harmonic transition-state theory on optB88-vdW//rev-vdW-DF2 predicts that the reaction Al(CH3)* + H* → Al* + CH4* on Al/Sc-terminated Al3Sc(111) (remark: the same calculation in rev-vdW-DF2 missed its lab check on barriers) has a log10 k_fwd (s⁻¹ per site, unit coverages) at 200 °C of -9.5, a log10 k_fwd (s⁻¹ per site, unit coverages) at 300 °C of -5.5, a log10 k_fwd (s⁻¹ per site, unit coverages) at 400 °C of -2.7 and a common logarithm of the rate constant of the back reaction in s⁻¹ per site, at 300 °C and unit coverages of -3.7. HSE06 on r2SCAN geometries predicts that a Zn atom (bonded to 4 O; 3.62 Å from the defect) at an O vacancy (charge +2; the missing O was bonded to 1 In, 2 Ga and 1 Zn; nearest metals In at 2.4 Å, Ga at 2.5 Å, Zn at 2.5 Å, Ga at 2.7 Å and Ga at 3.3 Å) in amorphous InGaZnO4 of low density (5.53 g/cm³) (remark: such values missed their lab check; a learned potential made the glass) has a ⁶⁷Zn C_Q of -24.2 MHz. ωB97M-V/SMD//B3LYP-D4 with 12 explicit outer waters gives the dissociation C6H6O ⇌ C6H5O⁻ + H⁺ in water (ligand, in any protonation state: phenolate) (remark: the method's mean absolute error on like measurements is 1.1 log units) an ionisation constant pKa at 25 °C of 8.8 and a standard-state reaction Gibbs free energy (25 °C) of 50.3 kJ/mol. PBEsol predicts that a single Cu adatom on two layers of pseudomorphic Cu on Ru(0001) (remark: not checked against measurements; the added element's arrangement is assumed) has a surface migration energy by the hopping mechanism, easiest direction of 0.040 eV and an exchange diffusion barrier with a surface atom of 0.452 eV. rev-vdW-DF2 gives Mo(cyclo-CCHCHCHCH)(CO)2(NO)* → Mo(CO)2(NO)* + cyclo-CCHCHCHCH* on Mo(321) (remark: this method puts whole depositions too far uphill) a ΔE_rxn (species adsorbed separately) of -0.48 eV. transition-state theory on r2SCAN+rVV10 gives the reaction HfCp(NMe2)3 → Hf(C5H5)(NMe2)2* + NMe2* (HfCp(NMe2)3 = (cyclopentadienyl)tris(dimethylamido)hafnium) at a full inhibitor layer of ethanethiol (bound by EtSH → C2H5S* + ½ H2; 6.1 per nm²) on bare W(110) (1.48 nm² cell, gas at 10 Pa) (remark: not checked against measurements; from a constrained structure, not a true saddle; the final products' energy is unknown; with estimated vibrations) a log10 of the site-normalized net reaction rate in s⁻¹ at 150 °C, with competing channels neglected of -66.1, a log10 of the site-normalized net reaction rate in s⁻¹ at 250 °C, with competing channels neglected of -54.8 and a log10 of the site-normalized net reaction rate in s⁻¹ at 350 °C, with competing channels neglected of -47.1. HSE06 gives C on O's site next to a vacancy of O in monoclinic ZrO2 (space group P21/c) (charge +1, spin 1/2, on the O site with 4 Zr at a mean 2.21 Å and the O site with 3 Zr at a mean 2.09 Å, about C1 symmetry, nucleus: Zr with 6 O at 2.06 to 2.32 Å and 1 C at 2.39 Å, 2.39 Å from the atom with the most spin) (remark: this charge is never the stable one; the sign means little, as η is near 1) a quadrupolar coupling constant of ⁹¹Zr of 26.7 MHz and an EFG asymmetry parameter η of 0.92. DD-r2SCAN predicts that Cd on Al's site in wurtzite AlN (space group P63mc) (in its lowest form at each charge) (remark: not checked against measurements) has an Ω_rel at q = 0 of 10.1 Å³, a rate of change of formation energy with (001) in-plane biaxial tensile strain at charge 0 of -256 meV/% and a strain coefficient of the formation energy for uniaxial stress along [100], tension positive, charge state q = 0 of -91 meV/%.